We ran rVV10 on Ti$_3$S$_2$Se$_4$ [P3m1, #156] (+1% biaxial strain parallel to (0001)) and found that its lowest zone-center optical phonon frequency (negative if imaginary) is 25.09 cm-1.
When Ba$_2$SnOS$_3$ [Immm, #71] is calculated with MACE-MPA-0 (machine-learned potential), the lowest zone-center optical phonon frequency (negative if imaginary) is -40.35 cm-1.
When Y$_3$AlN$_4$ (yttrium aluminum nitride) [R3m, #160] is calculated with DFT-PBEsol, the lowest zone-center optical phonon frequency (negative if imaginary) is 47.62 cm-1, the average electronic part of the relative permittivity is 6.747, the n$_{avg}$ (long-wavelength limit, mean over directions) is 2.598 and the birefringence n$_∥$ − n$_⊥$ relative to the optic axis is -0.146.
When YRu$_2$P$_2$ (yttrium ruthenium phosphide) [I4/mmm, #139] is calculated with DFT-r2SCAN, the lowest zone-center optical phonon frequency (negative if imaginary) is 96.17 cm-1.
We ran PET-MAD-S 1.6 (machine-learned potential) on TiPt2 [Immm] and found that its lowest zone-center optical phonon frequency (negative if imaginary) is 93.01 cm-1.
When CaInAsO [P63mc] is calculated with SevenNet-0 (machine-learned potential), the lowest zone-center optical phonon frequency (negative if imaginary) is 40.71 cm-1.
When Ni$_6$AlSi (nickel aluminum silicide) [P4/mmm, #123] is calculated with DFT-r2SCAN, the lowest zone-center optical phonon frequency (negative if imaginary) is 154.7 cm-1.
We ran MACE-MPA-0 (machine-learned potential) on CaSnWO$_6$ (calcium tin tungsten oxide) [P312, #149] and found that its lowest zone-center optical phonon frequency (negative if imaginary) is 74.56 cm-1.
We ran MACE-MPA-0+D3(BJ) (machine-learned potential) on GeCu$_2$O$_4$ [C2/c, #15] (+2.4% axial strain along [100] at fixed cross-section) and found that its lowest zone-center optical phonon frequency (negative if imaginary) is 101.4 cm-1.
We ran DFT (LDA) on MoSe$_2$ (molybdenum selenide) [P4$_2$/mnm, #136] and found that its lowest zone-center optical phonon frequency (negative if imaginary) is -53.14 cm-1.
When K$_2$NaLiSSe [Pmm2, #25] is calculated with vdW-DF-C09, the lowest zone-center optical phonon frequency (negative if imaginary) is 84.30 cm-1.
We ran PET-OMat-S (machine-learned potential) on Y$_4$InGaN$_6$ (yttrium indium gallium nitride) [P2/m, #10] and found that its lowest zone-center optical phonon frequency (negative if imaginary) is -66.35 cm-1.